First-principles data

At the DFT-HSE06 level, a calcium–vacancy defect pair (Ca(Ga)–V(O)) in β-gallium oxide (charge 0, spin 1/2, on the O site with 3 Ga at a mean 1.91 Å and the Ga site with 6 O at a mean 2.00 Å, about C1 symmetry) (remark: this charge is never the stable one) shows a net spin on all the Ca atoms of 0.10 electrons, a net spin on all the Ga atoms of 0.57 electrons and a net spin on all the O atoms of 0.33 electrons.
According to DFT-HSE06, a calcium–lithium defect pair (Ca(Ga)–Li(Ga)) in alpha-gallium nitride (charge -2, spin 1/2, about Cs symmetry) has a net spin on all the Ca atoms of 0.04 electrons, a net spin on all the Ga atoms of -0.01 electrons, a net spin on all the Li atoms of 0.00 electrons and a net spin on all the N atoms of 0.96 electrons.